When ScHf3 in Imm2 is calculated with r2SCAN meta-GGA, the unscreened plasma energy of free electrons is 3.21 eV, the least unscreened plasma energy over polarisations is 2.67 eV, the lowest plasmon is 8.79 eV, the sunlight absorbed by an opaque piece is 44 %, the daylight through a 10 nm film is 19 % and the width of hyperbolic range is 0.00 eV.

When the lanthanum zinc silicide La<sub>8</sub>Zn<sub>2</sub>Si in C2/m, #12 is calculated with r2SCAN meta-GGA, the unscreened plasma energy of free electrons is 2.19 eV, the least unscreened plasma energy over polarisations is 1.95 eV, the lowest plasmon is 11.19 eV, the plasmonic quality −ε1/ε2 at 633 nm is 0.41, the sunlight absorbed by an opaque piece is 33 % and the daylight through a 10 nm film is 20 %.

When the Ba-Pd-Bi compound Ba<sub>2</sub>Pd<sub>6</sub>Bi in C2/m, #12 is calculated with r2SCAN meta-GGA, the unscreened plasma energy of free electrons is 3.43 eV, the least unscreened plasma energy over polarisations is 2.81 eV, the plasmonic quality −ε1/ε2 at 633 nm is 0.10, the sunlight absorbed by an opaque piece is 47 %, the daylight through a 10 nm film is 37 % and the width of hyperbolic range is 0.00 eV.

When the zirconium germanide Zr<sub>5</sub>Ge<sub>3</sub> in P6<sub>3</sub>/mcm, #193 is calculated with r2SCAN meta-GGA, the unscreened plasma energy of free electrons is 2.81 eV, the least unscreened plasma energy over polarisations is 2.38 eV, the lowest plasmon is 17.80 eV, the sunlight absorbed by an opaque piece is 48 %, the daylight through a 10 nm film is 24 % and the width of hyperbolic range is 0.00 eV.

We ran r2SCAN meta-GGA on the Zr-Pt-In compound ZrPt<sub>6</sub>In in P4/mmm, #123 and found that its unscreened plasma energy of free electrons is 3.67 eV, its least unscreened plasma energy over polarisations is 3.59 eV, its lowest plasmon is 20.59 eV, its sunlight absorbed by an opaque piece is 42 %, its daylight through a 10 nm film is 14 % and its width of hyperbolic range is 0.00 eV.

When the strontium palladium silicide SrPd<sub>11</sub>Si in C2/m, #12 is calculated with r2SCAN meta-GGA, the unscreened plasma energy of free electrons is 3.18 eV, the least unscreened plasma energy over polarisations is 2.61 eV, the plasmonic quality −ε1/ε2 at 633 nm is 0.27, the sunlight absorbed by an opaque piece is 37 %, the daylight through a 10 nm film is 25 % and the width of hyperbolic range is 0.00 eV.

When the barium aluminum neptunium sulfide Ba<sub>2</sub>AlNpS<sub>6</sub> in Fm-3m, #225 is calculated with r2SCAN meta-GGA, the unscreened plasma energy of free electrons is 1.38 eV, the lowest plasmon is 13.04 eV, the sunlight absorbed by an opaque piece is 76 %, the daylight through a 10 nm film is 65 % and the mean interband ε2 from 800 to 2500 nm is 4.5.

We ran r2SCAN meta-GGA on the Ca-Mg-Pd-Ga compound CaMgPdGa<sub>2</sub> in Imm2, #44 and found that its unscreened plasma energy of free electrons is 5.83 eV, its least unscreened plasma energy over polarisations is 5.40 eV, its lowest plasmon is 12.22 eV, its plasmonic quality −ε1/ε2 at 633 nm is 0.65, its sunlight absorbed by an opaque piece is 33 % and its daylight through a 10 nm film is 30 %.

We ran r2SCAN+rVV10 on C8H7Cl4N2O2 in P21/m and found that its unscreened plasma energy of free electrons is 1.12 eV, its least unscreened plasma energy over polarisations is 0.06 eV, its lowest plasmon is 1.09 eV, its interband onset is 3.84 eV, its width of clear window above plasmon is 2.75 eV and its sunlight absorbed by an opaque piece is 85 %.

We ran r2SCAN meta-GGA on the Sr-Ag-Zn compound SrAg<sub>5</sub>Zn<sub>2</sub> in Immm, #71 and found that its unscreened plasma energy of free electrons is 5.63 eV, its least unscreened plasma energy over polarisations is 5.37 eV, its lowest plasmon is 3.89 eV, its width of clear window above plasmon is 0.00 eV, its plasmonic quality −ε1/ε2 at 633 nm is 2.3 and its sunlight absorbed by an opaque piece is 18 %.

We ran r2SCAN meta-GGA on the Ti-Ni-Al compound TiNi<sub>6</sub>Al in P4/mmm, #123 and found that its unscreened plasma energy of free electrons is 3.05 eV, its least unscreened plasma energy over polarisations is 2.80 eV, its lowest plasmon is 13.51 eV, its plasmonic quality −ε1/ε2 at 633 nm is 0.33, its sunlight absorbed by an opaque piece is 36 % and its daylight through a 10 nm film is 15 %.

When the La-Sc-Rh-Ga compound La<sub>2</sub>ScRh<sub>4</sub>Ga<sub>3</sub> in P-4m2, #115 is calculated with r2SCAN meta-GGA, the unscreened plasma energy of free electrons is 3.11 eV, the least unscreened plasma energy over polarisations is 3.00 eV, the lowest plasmon is 13.00 eV, the sunlight absorbed by an opaque piece is 45 %, the daylight through a 10 nm film is 23 % and the width of hyperbolic range is 0.00 eV.